{"compound": "Al₄In₃P₆As", "space_group": "R3m, no. 160", "method": "GFN1-xTB (tight binding)", "mean atomic volume [Å3/atom]": 23.5}